Calculated properties

| formula | symmetry | method | remark | Pt3TeS2Se3–Pt3TeO2Se3 mixing energy (Cm endmembers as reference) [meV per atom] |
|---|---|---|---|---|
| Pt3TeSOSe3 | Cm | PBEsol | doubtful: it includes the strain energy of another functional's geometry | 16.68 |